Calculations on TaMoReSe₆ in Cm with r2SCAN+D3(BJ) yield a shortest Ta–X distance (X in the first shell) of 2.554 angstrom and a longest Ta–X distance (X = first-shell neighbor) of 2.574 angstrom.
With r²SCAN, we obtain for LaAuCuGa₂ in P4/nmm (+0.5% biaxial strain in the (001) plane) a (001) out-of-plane strain of -0.525 %.
With SOGGA, we obtain for Nb₂Co₃Si Laves phase a mean atomic volume of 12.3 Å³ per atom.
Calculations on Ta2W3Mo2 in R-3m (+2% biaxial strain in the (0001) plane) with HSE06 yield a mean atomic volume of 16.5 Å³ per atom.